DFT results

H$_{2}$* → 2 H* on CH$_{2}$CHCH$_{2}$-precovered Ir(211) (1.8 CH$_{2}$CHCH$_{2}$/nm²), A = 1.09 nm² by harmonic transition-state theory on rev-vdW-DF2 (remark: this method missed its lab check on clean surfaces' barriers; it may split as it lands; the saddle is mainly another motion than the bond's breaking) -> log10 k$_{f}$(200 °C) in s⁻¹ 9.7, log10 k$_{f}$(300 °C) in s⁻¹ 10.1, log10 k$_{f}$(400 °C) in s⁻¹ 10.3